First-principles data

Q: What does DFT-HSE06 give for TaNb3C2N2 [P-6m2]?
A: The calculated band gap is 0.00 eV.

Q: What does HISS give for PtAu2 [Cmcm]?
A: The calculated band gap is 0.00 eV.